[a collision-limit estimate on PBE0-D3(BJ)] the gas-phase reaction PbMe4 → PbMe3 + Me (remark: not checked against measurements): log10 of an upper bound on the high-pressure rate constant in s⁻¹ (200 °C) = -6.7, log10 of an upper bound on the high-pressure rate constant in s⁻¹ (300 °C) = -2.2, log10 of an upper bound on the high-pressure rate constant in s⁻¹ (400 °C) = 0.9
[a collision-limit estimate on ωB97M(2)//PBE0-D3(BJ)] gas-phase reaction Ti(C5Me5)F3 → Ti(C5Me5)F2 + F (remark: not checked against measurements): log10 of an upper bound on the high-pressure rate constant in s⁻¹ (200 °C) = -42.2, log10 of an upper bound on the high-pressure rate constant in s⁻¹ (300 °C) = -31.8, log10 of an upper bound on the high-pressure rate constant in s⁻¹ (400 °C) = -24.5
[a collision-limit estimate on r2SCAN-D4//PBE0-D3(BJ)] gas-phase reaction YCl2(OMe) → YCl2 + OMe (remark: not checked against measurements): log10 of an upper bound on the high-pressure rate constant in s⁻¹ (200 °C) = -34.4, log10 of an upper bound on the high-pressure rate constant in s⁻¹ (300 °C) = -25.3, log10 of an upper bound on the high-pressure rate constant in s⁻¹ (400 °C) = -18.9
[a collision-limit estimate on ωB97M-V//PBE0-D3(BJ)] gas-phase reaction AgBr → Ag + Br (remark: not checked against measurements): log10 of an upper bound on the high-pressure rate constant in s⁻¹ (200 °C) = -16.3, log10 of an upper bound on the high-pressure rate constant in s⁻¹ (300 °C) = -11.0, log10 of an upper bound on the high-pressure rate constant in s⁻¹ (400 °C) = -7.2
[a collision-limit estimate on PBE0-D3(BJ)] the gas-phase reaction Mo(OMe)5 → Mo(OMe)4 + OMe (remark: not checked against measurements; a ground state's spin is unsure): log10 of an upper bound on the high-pressure rate constant in s⁻¹ (200 °C) = -14.6, log10 of an upper bound on the high-pressure rate constant in s⁻¹ (300 °C) = -9.0, log10 of an upper bound on the high-pressure rate constant in s⁻¹ (400 °C) = -5.0
[a collision-limit estimate on CCSD(T)//PBE0-D3(BJ)] gas-phase reaction BMe2(NHtBu) → BMe2 + NHtBu (remark: not checked against measurements): log10 of an upper bound on the high-pressure rate constant in s⁻¹ (200 °C) = -39.0, log10 of an upper bound on the high-pressure rate constant in s⁻¹ (300 °C) = -28.6, log10 of an upper bound on the high-pressure rate constant in s⁻¹ (400 °C) = -21.3
[a collision-limit estimate on CCSD(T)//PBE0-D3(BJ)] gas-phase reaction NbF2 → NbF + F (remark: not checked against measurements): log10 of an upper bound on the high-pressure rate constant in s⁻¹ (200 °C) = -55.5, log10 of an upper bound on the high-pressure rate constant in s⁻¹ (300 °C) = -43.0, log10 of an upper bound on the high-pressure rate constant in s⁻¹ (400 °C) = -34.1
[a collision-limit estimate on r2SCAN-D4//PBE0-D3(BJ)] the gas-phase reaction W(NtBu)2(NEtMe)2 → W(NtBu)2(NEtMe) + NEtMe (remark: not checked against measurements): log10 of an upper bound on the high-pressure rate constant in s⁻¹ (200 °C) = -16.0, log10 of an upper bound on the high-pressure rate constant in s⁻¹ (300 °C) = -9.5, log10 of an upper bound on the high-pressure rate constant in s⁻¹ (400 °C) = -5.0
[a collision-limit estimate on r2SCAN-D4//PBE0-D3(BJ)] gas-phase reaction BiEtCl2 → BiCl2 + Et (remark: not checked against measurements): log10 of an upper bound on the high-pressure rate constant in s⁻¹ (200 °C) = -0.2, log10 of an upper bound on the high-pressure rate constant in s⁻¹ (300 °C) = 3.3, log10 of an upper bound on the high-pressure rate constant in s⁻¹ (400 °C) = 5.7
[a collision-limit estimate on PBE0-D3(BJ)] gas-phase reaction Rh(EtCp)(CO)2 → Rh(EtCp)(CO) + CO (remark: not checked against measurements; a ground state's spin is unsure): log10 of an upper bound on the high-pressure rate constant in s⁻¹ (200 °C) = -7.9, log10 of an upper bound on the high-pressure rate constant in s⁻¹ (300 °C) = -3.3, log10 of an upper bound on the high-pressure rate constant in s⁻¹ (400 °C) = -0.1
[a collision-limit estimate on ωB97M(2)//PBE0-D3(BJ)] gas-phase reaction CuCl(NH3) → CuCl + NH3 (remark: not checked against measurements): log10 of an upper bound on the high-pressure rate constant in s⁻¹ (200 °C) = -3.9, log10 of an upper bound on the high-pressure rate constant in s⁻¹ (300 °C) = -0.2, log10 of an upper bound on the high-pressure rate constant in s⁻¹ (400 °C) = 2.3
[a collision-limit estimate on PBE0-D3(BJ)] gas-phase reaction [Nb(OH)5]2 → 2 Nb(OH)5 (remark: not checked against measurements): log10 of an upper bound on the high-pressure rate constant in s⁻¹ (200 °C) = 7.8, log10 of an upper bound on the high-pressure rate constant in s⁻¹ (300 °C) = 10.2, log10 of an upper bound on the high-pressure rate constant in s⁻¹ (400 °C) = 11.9
[a collision-limit estimate on r2SCAN-D4//PBE0-D3(BJ)] gas-phase reaction Ga(tBu)3 → Ga(tBu)2 + tBu (remark: not checked against measurements): log10 of an upper bound on the high-pressure rate constant in s⁻¹ (200 °C) = -2.2, log10 of an upper bound on the high-pressure rate constant in s⁻¹ (300 °C) = 1.8, log10 of an upper bound on the high-pressure rate constant in s⁻¹ (400 °C) = 4.7
[a collision-limit estimate on CCSD(T)//PBE0-D3(BJ)] gas-phase reaction ScCl2(NMe2) → ScCl2 + NMe2 (remark: not checked against measurements): log10 of an upper bound on the high-pressure rate constant in s⁻¹ (200 °C) = -23.5, log10 of an upper bound on the high-pressure rate constant in s⁻¹ (300 °C) = -16.1, log10 of an upper bound on the high-pressure rate constant in s⁻¹ (400 °C) = -10.8
[a collision-limit estimate on ωB97M-V//PBE0-D3(BJ)] gas-phase reaction SiH3(NCO) → SiH3 + NCO (remark: not checked against measurements): log10 of an upper bound on the high-pressure rate constant in s⁻¹ (200 °C) = -35.9, log10 of an upper bound on the high-pressure rate constant in s⁻¹ (300 °C) = -26.5, log10 of an upper bound on the high-pressure rate constant in s⁻¹ (400 °C) = -19.9
[a collision-limit estimate on ωB97M(2)//PBE0-D3(BJ)] the gas-phase reaction [VH4]2 → 2 VH4 (remark: not checked against measurements; a species has a lower, rearranged form): log10 of an upper bound on the high-pressure rate constant in s⁻¹ (200 °C) = -15.5, log10 of an upper bound on the high-pressure rate constant in s⁻¹ (300 °C) = -9.7, log10 of an upper bound on the high-pressure rate constant in s⁻¹ (400 °C) = -5.7
[a collision-limit estimate on ωB97M-V//PBE0-D3(BJ)] gas-phase reaction CoCp(C2H4)2 → Co(C2H4)2 + Cp (remark: not checked against measurements; unsure, as CCSD(T) disagrees; spin-contaminated): log10 of an upper bound on the high-pressure rate constant in s⁻¹ (200 °C) = -9.4, log10 of an upper bound on the high-pressure rate constant in s⁻¹ (300 °C) = -4.2, log10 of an upper bound on the high-pressure rate constant in s⁻¹ (400 °C) = -0.5
[a collision-limit estimate on CCSD(T)//PBE0-D3(BJ)] gas-phase reaction SiH3(NHtBu) → SiH3 + NHtBu (remark: not checked against measurements): log10 of an upper bound on the high-pressure rate constant in s⁻¹ (200 °C) = -25.4, log10 of an upper bound on the high-pressure rate constant in s⁻¹ (300 °C) = -17.7, log10 of an upper bound on the high-pressure rate constant in s⁻¹ (400 °C) = -12.3
[a collision-limit estimate on CCSD(T)//PBE0-D3(BJ)] gas-phase reaction SiH3Et → SiH3 + Et (remark: not checked against measurements): log10 of an upper bound on the high-pressure rate constant in s⁻¹ (200 °C) = -19.6, log10 of an upper bound on the high-pressure rate constant in s⁻¹ (300 °C) = -12.9, log10 of an upper bound on the high-pressure rate constant in s⁻¹ (400 °C) = -8.2
[a collision-limit estimate on ωB97M-V//PBE0-D3(BJ)] the gas-phase reaction GeCl3(NSi2H6) → GeCl3 + NSi2H6, NSi2H6: disilylamido (remark: not checked against measurements): log10 of an upper bound on the high-pressure rate constant in s⁻¹ (200 °C) = -20.8, log10 of an upper bound on the high-pressure rate constant in s⁻¹ (300 °C) = -13.7, log10 of an upper bound on the high-pressure rate constant in s⁻¹ (400 °C) = -8.7
[a collision-limit estimate on ωB97M(2)//PBE0-D3(BJ)] gas-phase reaction SbCl2(NMe2) → SbCl2 + NMe2 (remark: not checked against measurements): log10 of an upper bound on the high-pressure rate constant in s⁻¹ (200 °C) = -7.8, log10 of an upper bound on the high-pressure rate constant in s⁻¹ (300 °C) = -3.1, log10 of an upper bound on the high-pressure rate constant in s⁻¹ (400 °C) = 0.1
[a collision-limit estimate on ωB97M-V//PBE0-D3(BJ)] gas-phase reaction AlH2F → AlHF + H (remark: not checked against measurements): log10 of an upper bound on the high-pressure rate constant in s⁻¹ (200 °C) = -22.7, log10 of an upper bound on the high-pressure rate constant in s⁻¹ (300 °C) = -15.8, log10 of an upper bound on the high-pressure rate constant in s⁻¹ (400 °C) = -10.9
[a collision-limit estimate on ωB97M(2)//PBE0-D3(BJ)] gas-phase reaction Ga(tBu)Cl2 → GaCl2 + tBu (remark: not checked against measurements): log10 of an upper bound on the high-pressure rate constant in s⁻¹ (200 °C) = -11.4, log10 of an upper bound on the high-pressure rate constant in s⁻¹ (300 °C) = -6.0, log10 of an upper bound on the high-pressure rate constant in s⁻¹ (400 °C) = -2.2
[a collision-limit estimate on ωB97M-V//PBE0-D3(BJ)] gas-phase reaction RhCp(CO)(NCMe) → RhCp(NCMe) + CO, NCMe: acetonitrile (remark: not checked against measurements): log10 of an upper bound on the high-pressure rate constant in s⁻¹ (200 °C) = -2.9, log10 of an upper bound on the high-pressure rate constant in s⁻¹ (300 °C) = 0.9, log10 of an upper bound on the high-pressure rate constant in s⁻¹ (400 °C) = 3.5